MgGeP₂O₈ (C2/m) by HSE06 → average distance from the Mg site to its 6 nearest neighbors 2.150 Å
Mg₂V₂O₇ (C2/m) by r²SCAN → average distance from the Mg site to its 6 nearest neighbors 2.105 Å
MgPb2Br5Cl (Cm) by r²SCAN → average distance from the Mg site to its 6 nearest neighbors 2.697 Å